First-principles data

Formula; Space group; Case; Theory; Remark; Result
Rh2Ni2AsP; P4mm; Co-on-As substitution, on 1 of 4 sublattice sites; DFT-PBEsol; -; "D(E) averaged from about 0.4 eV below to about 0.4 eV above EF 0.571 states/eV per atom; spin polarisation near the Fermi level -31.02 %; net μ_spin per cell 4.161 μ_B; largest on-site spin moment 2.180 μ_B"
BaAuZn2Ga; I4mm; -; DFT-r2SCAN; -; D(E) averaged from about 0.4 eV below to about 0.4 eV above EF 0.450 states/eV per atom
Ni5Al3; Cmmm; -; HISS; -; D(E) averaged from about 0.4 eV below to about 0.4 eV above EF 0.297 states/eV per atom
Sc2Pt4AlGe; Amm2; neutral Al-on-Pt antisite (next to 1 Al, 2 Ge, 4 Pt and 4 Sc), 24-atom cell; rSCAN; -; D(E) averaged from about 0.4 eV below to about 0.4 eV above EF 0.330 states/eV per atom
Fe3Al2Si; P6_3/mmc; -; DFT (LDA); -; "D(E) averaged from about 0.4 eV below to about 0.4 eV above EF 0.695 states/eV per atom; spin polarisation near the Fermi level -30.83 %; largest on-site spin moment 1.384 μ_B"
EuNiSi2; Cmcm; -; DFT-r2SCAN; not the ground state; "D(E) averaged from about 0.4 eV below to about 0.4 eV above EF 1.537 states/eV per atom; spin polarisation near the Fermi level 73.90 %; largest on-site spin moment 6.679 μ_B"
BaCa2Mg; P4/mmm; Cu-on-Mg substitution, on 1 of 8 sublattice sites; r2SCAN+D3(BJ)-ATM+SOC; -; D(E) averaged from about 0.4 eV below to about 0.4 eV above EF 1.130 states/eV per atom
AgBiTe2; R-3m; P substituting for Te, 1 in 14; DFT-r2SCAN; -; D(E) averaged from about 0.4 eV below to about 0.4 eV above EF 0.309 states/eV per atom
Ir3RhIn4; I4/mmm; neutral Ir vacancy (8-fold site), supercell size: 32 atoms; DFT-HSE06; -; D(E) averaged from about 0.4 eV below to about 0.4 eV above EF 0.354 states/eV per atom
Sr2Ag4ZnSn3; C222; -; rev-vdW-DF2; -; D(E) averaged from about 0.4 eV below to about 0.4 eV above EF 0.444 states/eV per atom
GaSiSn2Bi2; Pm; -; DFT-PBEsol; -; "D(E) averaged from about 0.4 eV below to about 0.4 eV above EF 0.516 states/eV per atom; energy relative to the composition-weighted average of GaSnBi and SiSnBi in their I4mm forms 8.947 meV atom⁻¹"
Ti2PtSi2; P4/mbm; -; BLYP; -; D(E) averaged from about 0.4 eV below to about 0.4 eV above EF 0.640 states/eV per atom
FeRh3Al2; P4/mmm; -; DFT-r2SCAN; -; "D(E) averaged from about 0.4 eV below to about 0.4 eV above EF 0.401 states/eV per atom; spin polarisation near the Fermi level -46.15 %; largest on-site spin moment 3.446 μ_B"
CoNi2Si3; P4/mmm; -; DFT-PBEsol; -; D(E) averaged from about 0.4 eV below to about 0.4 eV above EF 0.467 states/eV per atom
W3VS4Se4; P3m1; neutral W vacancy (next to 6 Se), supercell size: 36 atoms; DFT (LDA); -; "D(E) averaged from about 0.4 eV below to about 0.4 eV above EF 0.410 states/eV per atom; spin polarisation near the Fermi level -4.96 %; net μ_spin per cell 2 μ_B; largest on-site spin moment 0.676 μ_B"
hcp gold; P6_3/mmc; -; DFT-r2SCAN; -; D(E) averaged from about 0.4 eV below to about 0.4 eV above EF 0.298 states/eV per atom
Y3IrAl3SnGe; P3; -; BEEF-vdW; -; D(E) averaged from about 0.4 eV below to about 0.4 eV above EF 0.304 states/eV per atom
FePd3; C2/m; Cd substituting for Pd (site 3 of 3), 1 in 24; DFT-PBEsol; doubtful: it relaxed to a cell whose proportions differ from the given one's by over 8%; "D(E) averaged from about 0.4 eV below to about 0.4 eV above EF 0.865 states/eV per atom; spin polarisation near the Fermi level -44.62 %; net μ_spin per cell 32.73 μ_B; largest on-site spin moment 3.306 μ_B"
GeSi8C3; Pmm2; -; AM05; -; D(E) averaged from about 0.4 eV below to about 0.4 eV above EF 0.122 states/eV per atom
Pt3PdTe8; C2/m; neutral Pd-on-Te antisite (site 3 of 3), supercell size: 36 atoms; HISS; doubtful: the cell, or its vacuum, may be too small for this result; D(E) averaged from about 0.4 eV below to about 0.4 eV above EF 0.234 states/eV per atom
NaCl-type scandium monophosphide; -; Te-on-P substitution, on 1 of 27 sublattice sites; DFT (LDA); -; D(E) averaged from about 0.4 eV below to about 0.4 eV above EF 0.156 states/eV per atom
Ca5SbP2; Fmmm; C-on-P substitution, on 1 of 8 sublattice sites; r2SCAN+SOC; -; D(E) averaged from about 0.4 eV below to about 0.4 eV above EF 0.268 states/eV per atom
Ba3AgSb2O9; P-3m1; -; r2SCAN+D4; doubtful: a missing or small moment may come from starting with too little spin, or none; D(E) averaged from about 0.4 eV below to about 0.4 eV above EF 0.205 states/eV per atom
rutile vanadium(IV) oxide; P4_2/mnm; Pb-on-vanadium substitution, on 1 of 8 sublattice sites; v2-sregTM; -; "D(E) averaged from about 0.4 eV below to about 0.4 eV above EF 0.386 states/eV per atom; spin polarisation near the Fermi level 93.14 %; net μ_spin per cell 7.001 μ_B; largest on-site spin moment 1.182 μ_B"